{"compound": "Mo3Ti3C4Si2", "space_group": "No. 156", "system": "+1.6% (0001) biaxial strain, out-of-plane dimension fixed", "method": "PBE", "near-Fermi-level density of states (DOS, window half-width ≈ 0.4 eV) [states/eV per atom]": 0.511}
{"compound": "ReMo3S4Se4", "space_group": "No. 156", "method": "r²SCAN+rVV10", "near-Fermi-level density of states (DOS, window half-width ≈ 0.4 eV) [states/eV per atom]": 0.259}
{"compound": "Al12Hf3Sc", "space_group": "No. 99", "method": "PBE", "near-Fermi-level density of states (DOS, window half-width ≈ 0.4 eV) [states/eV per atom]": 0.293}
{"compound": "Hf2TiVO8", "space_group": "C2/m", "system": "-2.4% biaxial strain in the (001) plane", "method": "PBE", "remark": "doubtful", "near-Fermi-level density of states (DOS, window half-width ≈ 0.4 eV) [states/eV per atom]": 0.270, "spin polarization P close to the Fermi level [%]": 97.93}
{"compound": "Ru2Sr3O5Br2", "space_group": "No. 139", "system": "under biaxial strain of -1.5% in the (001) plane", "method": "PBE", "near-Fermi-level density of states (DOS, window half-width ≈ 0.4 eV) [states/eV per atom]": 0.616}
{"compound": "L10 PtNi", "space_group": "No. 123", "system": "ISPIN = 1", "method": "RPBE", "near-Fermi-level density of states (DOS, window half-width ≈ 0.4 eV) [states/eV per atom]": 1.901, "relative energy E_rel (FM-initialized state taken as zero) [meV per Ni atom]": 63.40}
{"compound": "TiMo3S5Se3", "space_group": "No. 156", "method": "LDA", "near-Fermi-level density of states (DOS, window half-width ≈ 0.4 eV) [states/eV per atom]": 0.484}
{"compound": "W2HfTaN4", "space_group": "No. 25", "system": "ordering with Pmm2 symmetry, 44% of pairs unlike", "method": "PBEsol", "near-Fermi-level density of states (DOS, window half-width ≈ 0.4 eV) [states/eV per atom]": 0.279}
{"compound": "Ta3Hf3BC5", "space_group": "No. 8", "method": "PBEsol", "near-Fermi-level density of states (DOS, window half-width ≈ 0.4 eV) [states/eV per atom]": 0.269}
{"compound": "TaCrN2", "space_group": "No. 123", "system": "ISPIN = 1", "method": "TPSS", "near-Fermi-level density of states (DOS, window half-width ≈ 0.4 eV) [states/eV per atom]": 0.978}
{"compound": "Sn6Re6Lu", "space_group": "No. 191", "system": "+2.4% (0001) biaxial strain, out-of-plane dimension fixed", "method": "PBEsol", "near-Fermi-level density of states (DOS, window half-width ≈ 0.4 eV) [states/eV per atom]": 0.917, "average in-plane stress (tensile positive) [GPa]": 9.592}
{"compound": "Sn6CuNi5", "space_group": "No. 164", "method": "WC", "near-Fermi-level density of states (DOS, window half-width ≈ 0.4 eV) [states/eV per atom]": 0.460}
{"compound": "W3TaS4Se4", "space_group": "P3m1", "method": "r²SCAN+rVV10", "remark": "doubtful", "near-Fermi-level density of states (DOS, window half-width ≈ 0.4 eV) [states/eV per atom]": 0.184}
{"compound": "YAl2BN4", "space_group": "Amm2", "method": "PBE+D3(BJ)", "near-Fermi-level density of states (DOS, window half-width ≈ 0.4 eV) [states/eV per atom]": 0.113}
{"compound": "Ru2WNbO8", "space_group": "No. 10", "system": "under biaxial strain of -0.8% in the (100) plane", "method": "PBE", "near-Fermi-level density of states (DOS, window half-width ≈ 0.4 eV) [states/eV per atom]": 0.561, "strain energy [meV/atom]": 0.534, "average in-plane stress (tensile positive) [GPa]": -1.358}
{"compound": "Mo3O5Se4", "space_group": "No. 38", "method": "PBEsol", "near-Fermi-level density of states (DOS, window half-width ≈ 0.4 eV) [states/eV per atom]": 0.350}
{"compound": "Co6MgSi4Ge2", "space_group": "No. 156", "method": "optB86b-vdW", "near-Fermi-level density of states (DOS, window half-width ≈ 0.4 eV) [states/eV per atom]": 0.496}
{"compound": "VTaC2", "space_group": "No. 156", "method": "PBE", "near-Fermi-level density of states (DOS, window half-width ≈ 0.4 eV) [states/eV per atom]": 0.589, "spin polarization P close to the Fermi level [%]": -0.79, "max. atomic spin moment m_s [μB]": 0.372}
{"compound": "Ir3O4", "space_group": "No. 227", "method": "r2SCAN", "near-Fermi-level density of states (DOS, window half-width ≈ 0.4 eV) [states/eV per atom]": 0.685, "max. atomic spin moment m_s [μB]": 0.001}
{"compound": "Co4LuP2", "space_group": "No. 136", "method": "PBEsol", "near-Fermi-level density of states (DOS, window half-width ≈ 0.4 eV) [states/eV per atom]": 0.982, "arithmetic mean of the Voigt and Reuss shear moduli [GPa]": 112.0, "VRH Young's modulus [GPa]": 287.9, "elastic modulus C11 [GPa]": 324.9, "elastic modulus C12 [GPa]": 171.8, "elastic modulus C13 [GPa]": 161.1}
{"compound": "Nb4AlC3", "space_group": "P63/mmc", "system": "+1.2% shear strain between [1-100] and [11-20]", "method": "PBE", "near-Fermi-level density of states (DOS, window half-width ≈ 0.4 eV) [states/eV per atom]": 0.298, "strain energy [meV/atom]": 0.916, "stress in shear [GPa]": 1.843}
{"compound": "Al9Nb3Ti4", "space_group": "No. 123", "system": "-3% (001) biaxial strain, out-of-plane dimension fixed", "method": "revTPSS", "near-Fermi-level density of states (DOS, window half-width ≈ 0.4 eV) [states/eV per atom]": 0.597, "average in-plane stress (tensile positive) [GPa]": -10.54}
{"compound": "VHf3O8", "space_group": "No. 12", "system": "under uniaxial strain of +2% in the [010] direction", "method": "PBEsol", "remark": "doubtful", "near-Fermi-level density of states (DOS, window half-width ≈ 0.4 eV) [states/eV per atom]": 0.266, "spin polarization P close to the Fermi level [%]": 98.75}
{"compound": "PtS2", "space_group": "Pa-3", "method": "r²SCAN+D3(BJ)", "near-Fermi-level density of states (DOS, window half-width ≈ 0.4 eV) [states/eV per atom]": 0.629, "arithmetic mean of the Voigt and Reuss shear moduli [GPa]": 54.45, "VRH Young's modulus [GPa]": 146.0, "relative energy (octahedral 1T polymorph taken as zero) [meV/atom]": 268.8, "Poisson's ratio (Voigt–Reuss–Hill average)": 0.341, "aggregate compressional wave velocity V_P [km s⁻¹]": 5.101}
{"compound": "SbB7N8", "space_group": "No. 25", "method": "PBE+D3(BJ)", "near-Fermi-level density of states (DOS, window half-width ≈ 0.4 eV) [states/eV per atom]": 0.154}
{"compound": "Ti2Zr2Ge3Si5", "space_group": "No. 5", "method": "r2SCAN", "near-Fermi-level density of states (DOS, window half-width ≈ 0.4 eV) [states/eV per atom]": 0.329}
{"compound": "spinel TiCrCuS4", "space_group": "No. 74", "system": "under biaxial strain of +1% in the (100) plane", "method": "PBEsol", "near-Fermi-level density of states (DOS, window half-width ≈ 0.4 eV) [states/eV per atom]": 0.318, "spin polarization P close to the Fermi level [%]": 31.09, "max. atomic spin moment m_s [μB]": 2.684, "strain energy [meV/atom]": 1.596, "average in-plane stress (tensile positive) [GPa]": 1.692}
{"compound": "Ni2Co2RuSi10", "space_group": "No. 107", "system": "at a pressure of 4 GPa", "method": "PBE", "near-Fermi-level density of states (DOS, window half-width ≈ 0.4 eV) [states/eV per atom]": 0.278}
{"compound": "In2Ni8Se", "space_group": "No. 123", "system": "fixed Pd8In2Se cell", "method": "PBE", "remark": "doubtful", "near-Fermi-level density of states (DOS, window half-width ≈ 0.4 eV) [states/eV per atom]": 1.339}
{"compound": "TiPO4 (titanium(III) phosphate)", "space_group": "No. 63", "system": "+1% (010) biaxial strain, out-of-plane dimension fixed", "method": "r2SCAN", "remark": "doubtful", "near-Fermi-level density of states (DOS, window half-width ≈ 0.4 eV) [states/eV per atom]": 0.211}
{"compound": "hexagonal Mg2Ni", "space_group": "P6222", "system": "+1.2% biaxial strain in the (10-10) plane", "method": "revPBE", "near-Fermi-level density of states (DOS, window half-width ≈ 0.4 eV) [states/eV per atom]": 0.526}
{"compound": "Ca2Si3C", "space_group": "R32", "method": "PBE", "near-Fermi-level density of states (DOS, window half-width ≈ 0.4 eV) [states/eV per atom]": 0.296}